| Compound | Symmetry | System | Theory | Remark | Result |
|---|---|---|---|---|---|
| Sr₂MgTe₃ | #164 | - | MS2 | - | m_h* (harmonic average over directions) 0.372 mₑ |
| CB4Cl6O | R3m | +3% shear strain between [0001] and [11-20] | rev-vdW-DF2 | doubtful: the result may have an error that comes from the set-up or the analysis | m_h* (harmonic average over directions) 5.251 mₑ |
| CaGeAs2O8 | C2/m | - | PBEsol | doubtful | m_h* (harmonic average over directions) 1.914 mₑ |
| arsenic selenide | #12 | at p = 4.5 GPa | r²SCAN+D3(BJ) | - | m_h* (harmonic average over directions) 0.216 mₑ |
| BaMg₂P₂ | #139 | - | PBEsol | - | m_h* (harmonic average over directions) 0.493 mₑ |
| ordered Sb₂S₀.₅Se₀.₅Te₂ | - | two-dimensional structure, ε = +2% along the shortest lattice translation, zero transverse strain | PBEsol | - | m_h* (harmonic average over directions) 0.318 mₑ; E_strain 2.240 meV per atom; in-plane uniaxial stress (+ tensile, − compressive) 1.212 N/m |
| C₆H₄BrNO₃ | #14 | - | rVV10 | - | m_h* (harmonic average over directions) 1.373 mₑ |
| Al₄SiC₄ | #186 | - | PBEsol+D3(BJ) | - | m_h* (harmonic average over directions) 1.064 mₑ |
| ordered Mg₀.₅Cd₀.₅MoO₄ | #3 | - | r²SCAN+rVV10 | doubtful | m_h* (harmonic average over directions) 3.209 mₑ |
| BaPbScNbO₆ | #146 | - | revTPSS | doubtful | m_h* (harmonic average over directions) 2.668 mₑ |
| C₆H₂₂Br₄N₂Sn | #2 | - | LDA | - | m_h* (harmonic average over directions) 2.670 mₑ |
| Pb₂ZnS₂Se | #36 | -0.5% equibiaxial strain in (001) | WC | - | m_h* (harmonic average over directions) 0.742 mₑ |